Computed values

HSE06-D3(BJ)//r2SCAN+rVV10 run on Si(100)-(2×1):H (one H per dimer atom), reaction Si-H* + SiH3(NSi2H6) → Si-NSi2H6* + SiH4 (ligand's swap with surface hydrogen), lateral cell size 1.18 nm² (remark: its k-points omit Γ, so the gap may be too wide) finished: computed band gap of the thin slab before the reaction step (surface states included) = 2.12 eV, position of the slab's highest filled level on the vacuum scale prior to the reaction step = -5.50 eV, slab ε_LUMO referenced to the vacuum level (before reaction) = -3.38 eV, computed thin-slab band gap including surface states after the reaction and removal of any gaseous product = 2.08 eV, position of the slab's highest filled level on the vacuum scale following the reaction and release of any volatile product = -5.41 eV, slab LUMO energy relative to vacuum after the reaction step (any gaseous product removed) = -3.33 eV